Simulation summary

formula  symmetry  method  minimum nearest-neighbour distance for Bi [Å]
monoclinic bismuth antimonide  P2/m, no. 10  PBEsol  2.993
monoclinic barium bismuthate  C2/m, no. 12  r2SCAN  2.132
monoclinic bismuth triselenide  C2/c, no. 15  PBE+D3(BJ)  2.794
Bi  C2/m  PBE  3.203